{"formula": "amorphous In-Ga-Zn oxide (In:Ga:Zn = 1:4:1)", "case": "nearest metal to an H on metal at an O vacancy holding one H (charge -1; with two electrons trapped on metals)", "xc": "LAK ΔSCF on r²SCAN geometries", "remark": "not checked against measurements; a learned potential made the glass; some sites may ionize in a larger cell; some sites include a lasting rearrangement of the glass; most sites are probably less stable than at charge +1", "scatter (1σ) of the core-level Ga 2p binding-energy shift (over 6 sites where that is Ga) [eV]": 0.32}
{"formula": "amorphous In-Ga-Zn-O (In:Ga:Zn = 1:1:2)", "case": "nearest metal to an H on metal at an O vacancy holding one H (charge +1)", "xc": "HSE06 ΔSCF on r²SCAN geometries", "remark": "not checked against measurements; a learned potential made the glass; some sites include a lasting rearrangement of the glass", "scatter (1σ) of the core-level Ga 2p binding-energy shift (over 5 sites where that is Ga) [eV]": 0.25, "scatter (1σ) of the core-level Zn 2p binding-energy shift (over 9 sites where that is Zn) [eV]": 0.25}
{"formula": "amorphous In-Ga-Zn oxide (In:Ga:Zn = 2:3:1)", "case": "nearest metal to an H on metal at interstitial H (charge -1)", "xc": "r²SCAN ΔSCF", "remark": "not checked against measurements; a learned potential made the glass; most sites include a lasting rearrangement of the glass; most sites probably have a lower form", "scatter (1σ) of the core-level Ga 2p binding-energy shift (over 4 sites where that is Ga) [eV]": 0.13}
{"formula": "amorphous In-Ga-Zn-O (In:Ga:Zn = 1:3:2)", "case": "metal with a share of the trapped electrons at interstitial H (charge -1; with two electrons trapped on metals)", "xc": "LAK ΔSCF on r²SCAN geometries", "remark": "not checked against measurements; a learned potential made the glass; some sites include a lasting rearrangement of the glass; most sites are probably less stable than at charge +1", "scatter (1σ) of the core-level Ga 2p binding-energy shift (over 15 sites where that is Ga) [eV]": 0.29, "scatter (1σ) of the core-level Zn 2p binding-energy shift (over 4 sites where that is Zn) [eV]": 0.29}
{"formula": "amorphous In-Ga oxide (In:Ga = 3:1)", "case": "nearest metal to an H on metal at an O vacancy holding one H (charge -1; with two electrons trapped on metals)", "xc": "HSE06 ΔSCF on r²SCAN geometries", "remark": "not checked against measurements; a learned potential made the glass; most sites may ionize in a larger cell; some sites include a lasting rearrangement of the glass; most sites are probably less stable than at charge +1", "scatter (1σ) of the core-level Ga 2p binding-energy shift (over 5 sites where that is Ga) [eV]": 0.15}
{"formula": "low-density amorphous structure of InGaZnO4 at 5.53 grams per cubic centimetre", "case": "nearest metal to an H on metal at an O vacancy holding one H (charge -1; with two electrons trapped on metals)", "xc": "LAK ΔSCF on r²SCAN geometries", "remark": "not checked against measurements; a learned potential made the glass; some sites may ionize in a larger cell; some sites aren't minima in HSE06; some sites include a lasting rearrangement of the glass; most sites are probably less stable than at charge +1", "scatter (1σ) of the core-level Ga 2p binding-energy shift (over 14 sites where that is Ga) [eV]": 0.36}
{"formula": "amorphous In-Ga-Zn-O (In:Ga:Zn = 2:1:1)", "case": "metal with a share of the trapped electrons at an O vacancy holding one H (charge -1; with two electrons trapped on metals)", "xc": "HSE06 ΔSCF on r²SCAN geometries", "remark": "not checked against measurements; a learned potential made the glass; some sites may ionize in a larger cell; some sites aren't minima in HSE06; some sites include a lasting rearrangement of the glass; most sites are probably less stable than at charge +1", "scatter (1σ) of the core-level Ga 2p binding-energy shift (over 7 sites where that is Ga) [eV]": 0.40}
{"formula": "gallium zinc oxide (amorphous, 2 Ga per 1 Zn)", "case": "nearest metal to an H on metal at interstitial H (charge -1)", "xc": "HSE06 ΔSCF on r²SCAN geometries", "remark": "not checked against measurements; a learned potential made the glass; most sites include a lasting rearrangement of the glass; most sites probably have a lower form", "scatter (1σ) of the core-level Ga 2p binding-energy shift (over 4 sites where that is Ga) [eV]": 0.33}
{"formula": "amorphous In-Ga-Zn-O (In:Ga:Zn = 1:3:6)", "case": "metal with a share of the trapped electrons at an O vacancy holding one H (charge -1; with two electrons trapped on metals)", "xc": "LAK ΔSCF on r²SCAN geometries", "remark": "not checked against measurements; a learned potential made the glass; some sites may ionize in a larger cell; some sites aren't minima in HSE06; some sites include a lasting rearrangement of the glass; most sites are probably less stable than at charge +1", "scatter (1σ) of the core-level Ga 2p binding-energy shift (over 7 sites where that is Ga) [eV]": 0.20}
{"formula": "indium gallium oxide (amorphous, 1 In per 5 Ga)", "case": "metal with a share of the trapped electrons at interstitial H (charge -1; with two electrons trapped on metals)", "xc": "LAK ΔSCF on r²SCAN geometries", "remark": "not checked against measurements; a learned potential made the glass; some sites include a lasting rearrangement of the glass; most sites are probably less stable than at charge +1", "scatter (1σ) of the core-level Ga 2p binding-energy shift (over 5 sites where that is Ga) [eV]": 0.18, "scatter (1σ) of the core-level In 3d binding-energy shift (over 8 sites where that is In) [eV]": 0.18}
{"formula": "indium gallium oxide (amorphous, 1 In per 1 Ga)", "case": "metal atom (of those within 4 Å) whose 1s level changes most at interstitial H (charge +1)", "xc": "r²SCAN ΔSCF", "remark": "not checked against measurements; a learned potential made the glass; some sites include a lasting rearrangement of the glass", "scatter (1σ) of the core-level Ga 2p binding-energy shift (over 6 sites where that is Ga) [eV]": 0.29, "scatter (1σ) of the core-level In 3d binding-energy shift (over 10 sites where that is In) [eV]": 0.23}
{"formula": "a-Ga2O3", "case": "nearest metal to an H on metal at an O vacancy holding two H (charge +2)", "xc": "r²SCAN ΔSCF", "remark": "not checked against measurements; a learned potential made the glass", "scatter (1σ) of the core-level Ga 2p binding-energy shift (over 4 sites where that is Ga) [eV]": 0.27}
{"formula": "amorphous In-Ga-Zn-O (In:Ga:Zn = 1:2:1)", "case": "metal with a share of the trapped electrons at an O vacancy holding one H (charge -1; with two electrons trapped on metals)", "xc": "r²SCAN ΔSCF", "remark": "not checked against measurements; a learned potential made the glass; some sites may ionize in a larger cell; some sites aren't minima in HSE06; some sites include a lasting rearrangement of the glass; most sites are probably less stable than at charge +1", "scatter (1σ) of the core-level Ga 2p binding-energy shift (over 8 sites where that is Ga) [eV]": 0.25, "scatter (1σ) of the core-level In 3d binding-energy shift (over 11 sites where that is In) [eV]": 0.18}
{"formula": "gallium zinc oxide (amorphous, 5 Ga per 1 Zn)", "case": "nearest metal to an H on metal at interstitial H (charge -1)", "xc": "LAK ΔSCF on r²SCAN geometries", "remark": "not checked against measurements; a learned potential made the glass; some sites include a lasting rearrangement of the glass; most sites probably have a lower form", "scatter (1σ) of the core-level Ga 2p binding-energy shift (over 7 sites where that is Ga) [eV]": 0.26}